Calculated properties

* OH-terminated amorphous Al₂O₃ (7.2 OH nm⁻²), C atom (bonded to 3 H and C; one of 2 alike) of intact adsorbed AlMe2(OiPr), θ = 0.90 nm⁻²: PBEsol ΔSCF on r²SCAN+rVV10 geometries (remark: its lab check passed, but had no case like this; one small patch, and a learned potential made the glass; the surface is metastable, as it has a lower form; a bond of the surface opens) C 1s BE (vs. E_vac of the adsorbate-free surface, one-point calibration to experiment) 289.81 eV
* amorphous In-Ga oxide (In:Ga = 1:2), Ga atom (bonded to 5 O; to 6 O without the defect; 3.82 Å from the defect) at an O vacancy (charge +2; the missing O was bonded to 1 In and 2 Ga; nearest metals In at 1.9 Å, Ga at 2.0 Å, Ga at 2.1 Å, In at 3.3 Å and In at 3.4 Å): LAK on r²SCAN geometries (remark: such values missed their lab check; a learned potential made the glass; includes a lasting rearrangement of the glass) quadrupole interaction constant C_Q of the ⁷¹Ga nucleus -20.9 MHz